DFT results

Within r²SCAN+rVV10, (cyclopentadienyl)tris(dimethylamido)hafnium adsorbed on Cu2O(100) with 5.6 bridging OH per nm² (a model of copper's native oxide) (1.43 nm² cell) (remark: not checked against measurements) is found to have an energy of molecular adsorption, with negative values meaning bound of -1.23 eV. Within scalar-relativistic CCSD(T), the Tc–Lu pair (neutral atoms, isolated) (lowest electronic state found, relative to the separate atoms) (remark: not checked against measurements) is found to have an interaction energy at a separation of 1.5 Å of 13.91 eV, an interaction energy at a separation of 1.6 Å of 7.163 eV and an interaction energy at a separation of 2 Å of -1.670 eV. a vacuum-separated Hf$_{0.5}$Zr$_{0.5}$O$_{2}$ (011) slab containing 4 cation planes and constructed from the non-centrosymmetric orthorhombic structure (space group Pca2_1) (polar axis c, Hf and Zr in alternate planes, with 1 × (OH⁻ added on the positive face and H⁺ added on the negative face) per 37 Å² cell) was studied in HSE06 on r²SCAN+rVV10 geometries (remark: not checked against measurements; sensitive to the arrangement of H; the k-mesh can miss a band edge), where its ionization potential E$_{vac}$ − E$_{VBM}$ at the positively polarized surface equals 7.88 eV, its E$_{vac}$ − E$_{VBM}$ at the negative polar surface equals 6.61 eV, its E$_{ea}$ (positively polarised face) equals 2.67 eV, its electron affinity of the negative polar surface equals 1.41 eV and its calculated VBM–CBM gap (counting any surface states) equals 5.2 eV. Sb on Mg's site in rutile MgF2 (P42/mnm) was studied in DFT-r2SCAN, where its net atomic charge of Sb from Bader analysis, defect charge state +3 equals 3.45 e, its net atomic charge of Sb from Bader analysis, defect charge state +2 equals 2.85 e, its net atomic charge of Sb from Bader analysis, defect charge state +1 equals 2.32 e, its net atomic charge of Sb from Bader analysis, defect charge state 0 equals 1.63 e, its net atomic charge of Sb from Bader analysis, defect charge state -1 equals 0.89 e and its net atomic charge of Sb from Bader analysis, defect charge state -2 equals 0.14 e. Within ωB97M-V//ωB97X-D3(BJ), the Al⁺ + S dissociation channel of isolated AlS⁺ (remark: not checked against measurements) is found to have a D(0 K) of 0.82 eV. the gas-phase oxidative addition Rh(C2H4)2(acac) + H2O → RhH(C2H4)2(acac)(OH) (acac: acetylacetonate) was studied in ωB97X-D3(BJ), where its activation entropy ΔS‡ at 298 K and 1 bar for the singlet pathway from isolated reactants equals -146.6 J/(mol K) and its zero-point energy correction to the activation enthalpy from separated reactants (singlet pathway) equals -4.1 kJ/mol. a vacuum-separated ZrO$_{2}$ (110) slab containing 8 cation planes and constructed from the non-centrosymmetric orthorhombic structure (space group Pca2_1) (polar axis c, with 1 HF taken up on each face per 37 Å² cell) was studied in r²SCAN+rVV10 (remark: not checked against measurements), where its mean Bader charge of the cations in cation layer 1, counted inward from the surface and averaged over the two faces equals 2.67 e, its mean Bader charge of the cations in cation layer 2, counted inward from the surface and averaged over the two faces equals 2.68 e, its mean Bader charge of the cations in cation layer 3, counted inward from the surface and averaged over the two faces equals 2.68 e and its mean Bader charge of the cations in cation layer 4, counted inward from the surface and averaged over the two faces equals 2.68 e. Within harmonic transition-state theory on optB88-vdW//rev-vdW-DF2, the splitting of adsorbed Ta(NH)F$_{2}$ into adsorbed TaNF$_{2}$ and one hydrogen adatom on the nitrogen-terminated (10$\bar{1}$1) plane of epsilon-phase TaN (remark: the same calculation in rev-vdW-DF2 missed its lab check on barriers) is found to have a log10 of the forward rate coefficient in s⁻¹ at 200 °C of 4.7, a log10 of the forward rate coefficient in s⁻¹ at 300 °C of 6.1, a log10 of the forward rate coefficient in s⁻¹ at 400 °C of 7.2 and a log10 of the reverse rate constant in s⁻¹ at 300 °C, per site at unit coverages of -1.5. Within scalar-relativistic Hartree-Fock, an isolated pair of neutral F and Br atoms (lowest electronic state found, relative to the separate atoms) (remark: not checked against measurements) is found to have an interaction energy at a separation of 0.45 Å of 881.4 eV, an interaction energy at a separation of 0.5 Å of 652.6 eV, an interaction energy at a separation of 0.6 Å of 381.3 eV, an interaction energy at a separation of 0.7 Å of 226.9 eV, an interaction energy at a separation of 0.8 Å of 131.7 eV and an interaction energy at a separation of 0.9 Å of 75.17 eV. Within DFT (LDA), Ca-substituted polar orthorhombic ZrO$_{2}$ with Ca on 3.12% of cation sites and 1.56% of the O sites vacant to compensate it ((111) film at 0% biaxial strain, one quasi-random Zr31CaO63 cell, lowest unconstrained path found for polarization reversal in 32 formula units) (remark: not checked against measurements) is found to have a transition-state energy for polarization switching, relative to the initial polar state of 21.1 meV per formula unit. the formation of TaI$_{4}$ and CH$_{3}$I from TaI$_{5}$ and CH$_{3}$ via gas-phase abstraction was studied in r²SCAN-D4//ωB97X-D3(BJ) (remark: the same calculation in ωB97M-V missed its lab check on transition metals' reaction enthalpies; strong spin-orbit coupling is left out), where its Δ$_{r}$H(298 K) equals -39.4 kJ/mol. Within rev-vdW-DF2, CH$_{3}$CH$_{2}$CH$_{2}$CH* dissociation to CH$_{3}$CH$_{2}$CH$_{2}$C* + H* on the CoSi(100) surface exposing both Co and Si is found to have a length of the breaking C-H bond in the transition state of 1.64 angstrom, a modulus of the imaginary harmonic frequency of the transition structure on a rigid slab of 604 1/cm, a net charge on the adsorbate at the saddle point (Bader partitioning) of -0.97 e and a zero-point vibrational energy correction to the forward reaction barrier of -0.13 eV. gaseous PtF2 (10 Pa in 100 Pa of N2) was studied in unimolecular rate theory on PBE0-D3(BJ) (remark: the same calculation in ωB97M-V missed its lab check on main-group rates; spin-orbit coupling is treated only roughly), where its log10 of an upper bound on the summed rates of all one-step unimolecular decomposition channels in s⁻¹ at 100 °C equals -48.1, its log10 of an upper bound on the summed rates of all one-step unimolecular decomposition channels in s⁻¹ at 200 °C equals -35.7, its log10 of an upper bound on the summed rates of all one-step unimolecular decomposition channels in s⁻¹ at 300 °C equals -27.6 and its log10 of an upper bound on the summed rates of all one-step unimolecular decomposition channels in s⁻¹ at 400 °C equals -22.0. the gas-phase reaction TeH(OSiMe3) → Te + SiMe3(OH) was studied in ωB97M-V//PBE0-D3(BJ) (remark: not checked against measurements; spin-orbit coupling is treated only roughly), where its ΔH$_{rxn}$ at 298 K equals 38.9 kJ/mol, its ΔG$_{rxn}$ at 298 K and 1 bar equals 4 kJ/mol, its ΔG$_{rxn}$ at 500 K and 1 bar equals -22 kJ/mol and its ΔG$_{rxn}$ at 700 K and 1 bar equals -47 kJ/mol. a free-standing (011) film of 8 cation layers cut from monoclinic (P21/c) HfO2 (with 3 NH3 taken up on each face per 37 Å² cell) was studied in one-shot HSE06 on r²SCAN+rVV10 orbitals and geometries (remark: not checked against measurements), where its E$_{surf}$ (mean of both faces, relative to the crystal and free NH3 at 0 K) equals 0.4 J m-2, its excess energy over the bulk monoclinic (P21/c) polymorph and free NH$_{3}$ molecules at 0 K equals 122.9 meV per cation and its ΔE$_{ads}$ per NH$_{3}$ vs. the bare slab (exothermic if negative) equals -0.924 eV. gaseous IrF2Cl (name: chlorodifluoroiridium) was studied in binary-encounter-Bethe (BEB) theory on Hartree-Fock orbitals with an ωB97M-V threshold (remark: not checked against measurements; Hartree-Fock's electronic state may differ from DFT's), where its total electron ionization (EI) cross-section maximum equals 9.16 Å² and its electron impact energy at maximum σ$_{ion}$ equals 94 eV. dirhodium phosphide (Rh$_{2}$P) (Fm$\bar{3}$m, cubic) (r2SCAN structure) was studied in LAK, where its ballistic conductance per unit area across the (001) plane equals 0.800 ×10¹⁵ S/m², its ballistic conductance per unit area across the (110) plane equals 0.768 ×10¹⁵ S/m² and its ballistic conductance per unit area across the (111) plane equals 0.780 ×10¹⁵ S/m². the gas-phase dissociative electron attachment e⁻ + Ru(CNMe) → Ru⁻ + CNMe (CNMe: methyl isocyanide) was studied in ωB97M-V//ωB97X-D3(BJ) (remark: not checked against measurements; an atom's spin-orbit lowering may be too small), where its thermochemical reaction threshold ΔE(0 K) equals 0.79 eV. Within r²SCAN+rVV10, perovskite (SrTiO$_{3}$)_8 containing 2 substitutional Ca at Sr positions (one quasi-random cell, stress-free) (remark: not checked against measurements; the perovskite cell's tilts and polarity may come from its cation order) is found to have a ΔE$_{f}$ w.r.t. 0.75 SrTiO$_{3}$ + 0.25 CaTiO$_{3}$ (both perovskite) of 54.9 meV per formula unit. Within ωB97M-V//ωB97X-D3(BJ), the dissociative attachment process e + NiHF → H⁻ + NiF in the gas phase (remark: not checked against measurements) is found to have a thermochemical reaction threshold ΔE(0 K) of 1.99 eV. Within transition-state theory with Eckart tunneling on ωB97M-V//ωB97X-D3(BJ), the gas-phase reaction CH3C(O)OH + cyclo[OSiH2OSiH2OSiH2] → CH3C(O)OSiH2OSiH2OSiH2OH (second reactant: a molecular model of a siloxane ring of three Si; surface modeled: silica) (remark: not checked against measurements) is found to have a log10 of the per-collision reaction probability at 100 °C in the high-pressure limit of -13.1, a log10 of the per-collision reaction probability at 200 °C in the high-pressure limit of -11.6, a log10 of the per-collision reaction probability at 300 °C in the high-pressure limit of -10.5 and a log10 of the per-collision reaction probability at 400 °C in the high-pressure limit of -9.7. the gas-phase dissociation ZnH(OtBu) → Zn(OtBu) + H was studied in CCSD(T)//ωB97X-D3(BJ) (remark: not checked against measurements), where its dissociation energy at 0 K equals 3.46 eV. A silver dopant on an aluminum site in wurtzite aluminum nitride (charge -2, atom: N with 3 Al at 1.80 to 1.81 Å and 1 Ag at 2.24 Å, 2.2 Å from the defect) was studied in r²SCAN ΔSCF (remark: such values missed their lab check), where its N 1s XPS chemical shift relative to the defect-free host equals -2.06 eV, its N 1s initial-state CLS vs. defect-free bulk equals -1.86 eV and its final-state relaxation contribution to the N 1s BE shift from the perfect-lattice value equals -0.20 eV. dicobalt hexacarbonyl tert-butylacetylene adsorbed on bare Si(100), with buckled dimers (p(2×2)) (coverage 0.42 per nm², intact) was studied in ωB97M-V//r²SCAN+rVV10 (remark: the same calculation in r2SCAN+rVV10 missed its lab check; partly dissociated, with a bond stretched by over 18%), where its E$_{ad}$ (negative values indicate attraction to the surface) equals -2.49 eV. A full inhibitor layer of pyridine (bound by pyridine → C5H4N* + H*) on a-MoO$_{3}$ with 4.1 OH/nm² (Mo native oxide model) (1.46 nm² cell, 2.0 molecules per nm²) was studied in optB88-vdW//r²SCAN+rVV10 (remark: r2SCAN+rVV10 missed its lab check on layers' densities and losses; its electronic state is in doubt; not fully relaxed; one more molecule would fit; one patch of a glass that a learned potential made; sensitive to the site; some protons have moved; this layer may not form), where its layer-averaged reaction energy per molecule equals -1.17 eV and its reaction energy for re-adsorption of the most weakly bound molecule equals -0.66 eV. anatase TiO$_{2}$:Sn (2 Sn_Ti per 8 f.u.) (one quasi-random cell, stress-free, space group C2/m, the ideal anatase cell's axes a ≤ b, single domain at 0 K and fixed strain) was studied in r²SCAN+rVV10 with PBEsol's Born charges and ε∞ (remark: this method missed its lab check), where its dielectric constant along a between fields of ±1 MV/cm equals 52.8, its field-induced polarization along a at 1 MV/cm equals 4.58 μC/cm2 and its energy stored per unit volume at 1 MV/cm in the a direction equals 2.25 J/cm³. Within r²SCAN molecular dynamics, one impact of a neutral 15 eV He atom on bare (100) face of W (incident along the normal, on a line that passes 1.45 Å from W at the top and 1.70 Å from W at the top, slab at 0 K, depths below the host's highest atom, negative above it) (remark: one trajectory, not a mean) is found to have a depth of the projectile at t = 17 fs of 0.53 angstrom, a depth of the projectile at t = 18.9 fs of 0.49 angstrom, a depth of the projectile at t = 27.5 fs of -0.32 angstrom, a depth of the projectile at t = 33.5 fs of -1.14 angstrom, a depth of the projectile at t = 41.7 fs of -2.51 angstrom and a depth of the projectile at t = 47 fs of -3.44 angstrom. the substitution of C$_{2}$H$_{6}$O$_{2}$ for H$_{2}$O in aqueous [Cu(H$_{2}$O)$_{6}$]²⁺ to form [Cu(C$_{2}$H$_{6}$O$_{2}$)(H$_{2}$O)$_{5}$]²⁺ (ligand, in any protonation state: ethylene glycol) was studied in PBE0-D3(BJ)/SMD//B3LYP-D4 with 12 explicit outer waters (remark: the same calculation in ωB97M-V/SMD missed its lab check; the method's mean absolute error on like measurements is 2.2 log units; a species often fell apart among outer waters), where its decadic logarithm of the complexation constant at 25 °C equals 0.0. Within r²SCAN-D4//ωB97X-D3(BJ), the gas-phase dissociative ionization e⁻ + FeCpCl → FeCp + Cl⁺ + 2 e⁻ (remark: not checked against measurements; a ground state's spin is unsure) is found to have a thermochemical reaction threshold ΔE(0 K) of 17.82 eV. Within r²SCAN with HSE06 band edges, an aluminum interstitial in β-silicon carbide (in the growth that favours it most, with chemical potentials relative to the elements of 0 eV for Al) (remark: a lower state may be missing; an unsure finite-size correction; not checked against measurements) is found to have a formation energy at the VBM for charge state +3 of 1.04 eV and a formation energy ΔE$_{f}$ with the Fermi level at the center of the bandgap of 4.38 eV. Cl substituting for Cu at the coincidence interface of Al-terminated θ-CuAl2(001) with Ti(0001) (one solute atom per 1.08 nm², matched at 3:15 surface cells, rotated by 15°, Ti strained by 0.1% and -3.6%) was studied in DFT-r2SCAN (remark: this method missed its lab check; an idealized interface, with no sites tried inside the Ti; the partner has distorted; the host has moments that may be an artifact; the interface was relaxed in a higher electronic state; the conductor would break within itself first), where its free-surface minus interface segregation energy per solute atom (Rice-Wang, negative = embrittling), with the solute on the CuAl$_{2}$ fracture surface equals -0.72 eV and its change in work of separation per unit area, solute on the CuAl$_{2}$ fracture surface equals -0.11 J m-2. Within r²SCAN ΔSCF, a tantalum dopant on a germanium site in rutile germania (charge +1, atom: Ge with 6 O at 1.85 to 1.91 Å, 2.9 Å from the defect) (remark: such values missed their lab check) is found to have a Ge 2p XPS chemical shift relative to the defect-free host of 0.41 eV, a Ge 2p initial-state CLS vs. defect-free bulk of 0.43 eV and a final-state relaxation contribution to the Ge 2p BE shift from the perfect-lattice value of -0.02 eV.